Computed values

We ran ωB97X-D3(BJ) on gaseous Li(O2CH) (name: (formato)lithium) and found that its center–ligand internuclear distance R(Li–O) is 1.861 angstrom and its oxygen–lithium–oxygen angle is 73 degrees.